With r²SCAN, we obtain for magnesium at the Σ13 (320)[001] symmetric tilt boundary of face-centered cubic Cu (one impurity atom per 0.69 nm²) (remark: not checked against measurements) a FS segregation energy with the solute in its most stable site on either fracture surface, substitutional site in bulk Cu as zero (negative = bound) of -0.92 eV.